Within HISS, interstitial hydrogen in amorphous indium tungsten oxide (In:W = 14:1) (Fermi level at the conduction band edge, relative to ½H2) (remark: a learned potential made the glass; not checked against measurements; single trapped electrons weren't searched, and may be lower in hybrids; some of its traps are shallow in r2SCAN, and may ionise in a larger cell) is found to have a SD of E_form over sites (charge state -1) of 0.38 eV.